Formula  Case  Theory  Remark  Result
amorphous La2Si2O7  one Ne atom, at one cell's bottleneck, in a ring of 3 La, 1 Si and 4 O atoms, centred 1.3 Å from the nearest atom of the undisturbed glass, closest contact Ne to O 2.42 Å  r²SCAN on r²SCAN+rVV10 geometries  not checked against measurements; a learned potential made the glass; bonds of the glass change  barrier to permeation (highest point of the easiest path through the glass, relative to the free gas) 1.51 eV
borosilicate glass with a 4:15 molar ratio of boron to silicon (model composition Si30B8O72)  one N2 molecule, at one cell's bottleneck, in a ring of 8 Si, 2 B and 10 O atoms, centred 1.86 Å from the nearest atom of the undisturbed glass, closest contact N to O 2.54 Å  rev-vdW-DF2 on r²SCAN+rVV10 geometries  not checked against measurements; the glass is a bond-switching model  barrier to permeation (highest point of the easiest path through the glass, relative to the free gas) 1.25 eV; barrier to diffusion (highest point of the easiest path through the glass, relative to the lowest site) 1.52 eV
As2Se3 (amorphous)  one He atom, bottleneck geometry for a single cell: centre to nearest atom of the empty glass 2.15 Å, shortest guest–glass separation He···Se 2.62 Å  r²SCAN+rVV10  not checked against measurements; a learned potential made the glass; the top is approximate, as no saddle converged  barrier to permeation (highest point of the easiest path through the glass, relative to the free gas) 0.48 eV; barrier to diffusion (highest point of the easiest path through the glass, relative to the lowest site) 0.44 eV; zero-point correction to the barrier to permeation 0.04 eV
TiSi2O6 (amorphous)  one HCl molecule, at one cell's bottleneck, in a ring of 1 Ti, 7 Si and 8 O atoms, centred 1.75 Å from the nearest atom of the undisturbed glass, closest contact H to O 1.73 Å  rev-vdW-DF2 on r²SCAN+rVV10 geometries  not checked against measurements; a learned potential made the glass; for the intact gas, which may also react with the glass  barrier to permeation (highest point of the easiest path through the glass, relative to the free gas) 1.43 eV; barrier to diffusion (highest point of the easiest path through the glass, relative to the lowest site) 1.92 eV
GeS2 (amorphous)  one CO molecule, bottleneck geometry for a single cell: centre to nearest atom of the empty glass 2.46 Å, shortest guest–glass separation O···S 3.00 Å  r²SCAN on r²SCAN+rVV10 geometries  not checked against measurements; a learned potential made the glass  barrier to permeation (highest point of the easiest path through the glass, relative to the free gas) 0.61 eV; barrier to diffusion (highest point of the easiest path through the glass, relative to the lowest site) 0.52 eV
Y2O3 (amorphous)  one Ar atom, bottleneck geometry for a single cell: centre to nearest atom of the empty glass 1.69 Å, shortest guest–glass separation Ar···O 2.68 Å  r²SCAN+rVV10  not checked against measurements; a learned potential made the glass; bonds of the glass change; what the saddle joins is unconfirmed; a lower path may be missing; the top is approximate, as no saddle converged  barrier to permeation (highest point of the easiest path through the glass, relative to the free gas) 3.88 eV; barrier to diffusion (highest point of the easiest path through the glass, relative to the lowest site) 3.35 eV; zero-point correction to the barrier to permeation 0.03 eV
MgAl2O4 (amorphous)  one H2 molecule, at one cell's bottleneck, in a ring of 4 Al and 4 O atoms, centred 1.66 Å from the nearest atom of the undisturbed glass, closest contact H to O 1.93 Å  r²SCAN on r²SCAN+rVV10 geometries  not checked against measurements; a learned potential made the glass; bonds of the glass change; a lower path may be missing  barrier to permeation (highest point of the easiest path through the glass, relative to the free gas) 2.26 eV; barrier to diffusion (highest point of the easiest path through the glass, relative to the lowest site) 1.95 eV
GeO2 (amorphous)  one He atom, at one cell's bottleneck, in a ring of 8 Ge and 8 O atoms, centred 2.24 Å from the nearest atom of the undisturbed glass, closest contact He to O 2.38 Å  r²SCAN+rVV10  not checked against measurements; a learned potential made the glass  barrier to permeation (highest point of the easiest path through the glass, relative to the free gas) 0.16 eV; barrier to diffusion (highest point of the easiest path through the glass, relative to the lowest site) 0.19 eV; zero-point correction to the barrier to permeation 0.04 eV
HfAl2O5 (amorphous)  one N2 molecule, at one cell's bottleneck, in a ring of 3 Al, 1 Hf and 4 O atoms, centred 1.99 Å from the nearest atom of the undisturbed glass, closest contact N to O 2.11 Å  rev-vdW-DF2 on r²SCAN+rVV10 geometries  not checked against measurements; a learned potential made the glass; bonds of the glass change; for the intact gas, which may also react with the glass; the gas is partly an ion, which semilocal DFT favours; a lower path may be missing  barrier to permeation (highest point of the easiest path through the glass, relative to the free gas) 4.69 eV; barrier to diffusion (highest point of the easiest path through the glass, relative to the lowest site) 3.76 eV